First-principles data

| compound | symmetry | case | method | remark | result | measured |
|---|---|---|---|---|---|---|
| RuCoGaAl | P4mm | (110) surface, 8.4 Å film | PBE | - | mean distance to the nearest neighbour 2.490 Å; distance between the film's outermost nuclei 6.612 Å; shortest distance between two atoms 2.406 Å | - |
| In4GaAlN6 | P3m1 | - | LDA | - | lattice constant a 3.373 Å; lattice constant c 16.58 Å | - |
| SnSiO4 | Cmmm | neutral O vacancy (4-fold site), 24-atom cell, from the pure elements | SevenNet-l3i5 (machine-learned potential) | - | formation energy 3.20 eV | - |
| TiVSi4 | C2 | Mn-on-Ti substitution, 1 in 6 | PBEsol | - | substitution energy 1.71 eV | - |
| Mo2SSe3 | Pmn2_1 | two-dimensional crystal, 1 layer | LDA | doubtful | electron affinity 4.38 eV | - |
| MoSeTe | P6_3mc | two-dimensional crystal, 1 layer | PBE+D3(BJ) | - | cleavage energy 0.62 J/m2 | - |
| Cu6As2P3Br3 | R3 | neutral Br-on-As antisite (site 2 of 2), 28-atom cell | PBE | - | mean outward shift of the defect site's first shell of neighbours 0.159 Å; largest shift of a host atom 0.903 Å | - |
| Au4Br3Cl | Imm2 | - | PBE+D3(BJ) | - | calculated band gap 1.69 eV | - |
| PdSi | P213 | - | PBE | - | formation energy -0.37 eV/atom | PdSi (Pnma): formation enthalpy = -54 kJ/mol, or -0.28 eV/atom |
| galena (lead sulphide) | Fm-3m | - | GW (G0W0@PBEsol) | - | calculated band gap 0.76 eV | band gap = 0.41 eV (cubic, 298 K) |
| zinc-blende aluminum nitride | - | (110)-oriented surface, 7.8 Å film | HSE06@PBE | - | calculated band gap 3.61 eV | bulk AlN (zincblende, F-43m): band gap = 5.4 eV (298 K) |
| In2Ga2PAs3 | R3m | (11-20)-oriented surface, 6.1 Å film | LDA | - | electron affinity 5.00 eV | - |
| calcium zirconium sulfide | Pnma | Se-on-S substitution (next to 2 Zr), 1 in 24 | PBEsol | - | lattice constant a 8.187 Å; lattice constant b 3.705 Å; lattice constant c 13.89 Å; mean distance from the doped site to its 2 nearest neighbours 2.651 Å; change in volume per atom 0.622 % | - |
| Ga3P2As | Imm2 | (010)-oriented surface, 11.8 Å film | SCAN | doubtful: it includes the strain energy of another functional's geometry | surface energy 0.90 J/m2 | - |
| Fe2SnSi | P-6m2 | - | WC | - | magnetic moment 0.54 μB/atom | - |
| orthorhombic germanium monoselenide | - | two-dimensional crystal, 3 layers | rev-vdW-DF2 | - | cleavage energy 0.50 J/m2 | - |
| MgZn3O4 | P-43m | - | rigid-ion Morse (force field) | - | volume 11.8 Å³/atom | - |
| SrAlSi | P-6m2 | - | r2SCAN | - | lattice constant a 4.251 Å; lattice constant c 4.777 Å | - |
| SrCa3Mg8 | P3m1 | - | PBEsol | - | energy of mixing from SrMg2 and CaMg2 in the P63/mmc structure 2.181 meV/atom | - |
| BaMg2Tl | Fm-3m | (110) surface, 10.8 Å film | PBEsol | - | work function 2.41 eV | - |
| GaAl2P2As | Imm2 | - | r2SCAN | - | hole mass (harmonic mean over directions) 0.297 m_e | - |
| anti-Ruddlesden-Popper Ca4Sb2O | I4/mmm | neutral Ca vacancy (10-fold site), 35-atom cell, from the pure elements | vdW-DF | - | formation energy 3.78 eV | - |
| YSc2In2N5 | R3m | - | PBE | - | calculated widest gap near the Fermi level 0.762 eV; calculated gap between filled and empty levels 0.762 eV | - |
| Ga5BAs6 | P3m1 | - | PBEsol | - | lattice constant a 3.927 Å; lattice constant c 19.30 Å | - |
| NaLiNb2O6 | R3 | N-on-O substitution (site 1 of 2), 1 in 24 | r2SCAN | - | net spin moment of the cell 1 μB; largest spin moment on one atom 0.610 μB | - |
| SrMgO4 | P2_1/c | - | HSE06@PBE | - | calculated band gap 4.91 eV | - |
| L12 Pd3Fe | Pm-3m | (111) surface, 8.8 Å film | revPBE | - | work function 4.75 eV | - |
| IrPtSi2 | - | thin film exposing the (100) face, about 7 Å thick (on the ordered crystal's own axes), with Co for the outermost Ir | optB88-vdW | - | work function 4.91 eV | - |
| InGaO3 | R-3 | - | LDA | - | calculated widest gap near the Fermi level 1.387 eV; calculated gap between filled and empty levels 1.387 eV | InGaO3 (β-Ga2O3 type, C2/m): band gap = 3.3 eV (approximate) |
| Li2AgSn2 | I4_1/amd | (001)-oriented surface, 5.0 Å film | PBE+D3 | - | density of states within about 0.2 eV of the Fermi level 0.763 states/eV per atom | - |
| AlBNP | P3m1 | (11-20)-oriented surface, 9.5 Å film | HSE06@PBE | - | calculated band gap 2.40 eV | - |
| Al4C2SO | Pm | - | MACE-MPA-0 (machine-learned potential) | - | volume 14.6 Å³/atom | - |